At the scalar-relativistic r2SCAN level, the Mn + Hg system (two neutral atoms in free space) (lowest-energy state found, classical scattering from the repulsive branch, Hg incident on Mn at rest, as a function of laboratory energy) (remark: not checked against measurements) shows a S_n at 465 eV of 732 eV Å², a S_n at 1395 eV of 1350 eV Å², a S_n at 4651 eV of 2530 eV Å² and a S_n at 13954 eV of 4190 eV Å².